Simulation summary

Within DFT (r2SCAN), Z-phase CrTaN (space group P4/nmm) is found to have a magnetic moment of 0.0 μB/atom.
trigonal Ti₂O₂N (space group P3̄m1, trigonal) was studied in r2SCAN+rVV10, where its volume equals 10 Å³/atom.
Within r2SCAN+rVV10, trigonal Cs₃Ba₆Ge₂Cl₇ (space group P3̄1m, trigonal) is found to have a volume of 38 Å³/atom.
Within r2SCAN+U, trigonal Fe₂V₂MoO₁₁ (space group P3, trigonal) is found to have a volume of 19 Å³/atom.
Within r2SCAN+U, monoclinic BiCrF₈ (space group C2/c, monoclinic) (remark: the magnetic order is undecided) is found to have a largest atomic moment of 2.42 μB, a magnetisation of 0.20 T and a lead of parallel spins over the best other order of 0.0 meV per magnetic atom.
Within DFT (PBE), monoclinic NaLi₃GeO₄ (space group P2₁/m, monoclinic) is found to have a magnetic moment of 0.0 μB/atom.
cubic perovskite cesium calcium tribromide (space group Pm3̄m, cubic) was studied in DFT (PBE), where its volume equals 38 Å³/atom.
hexagonal FeRu₂Be₃ (space group P6₃/mmc, hexagonal) was studied in DFT (r2SCAN), where its bulk modulus equals 205 GPa.
RbTiCl4 (space group Cmcm) was studied in r2SCAN+U+rVV10, where its formation energy equals -2.0 eV/atom.
monoclinic Sc₂Se₂S (space group C2/m, monoclinic) was studied in hybrid DFT (HSE06), where its calculated band gap equals 1.7 eV.
Within r2SCAN+U, Rb3Mo2F9 (space group R3m) is found to have a calculated least direct gap of 4.67 eV.
rhombohedral W₅Os₃B₂C₅ (space group R3m, rhombohedral) (spin-paired calculation) was studied in DFT (r2SCAN), where its calculated band gap equals 0.0 eV.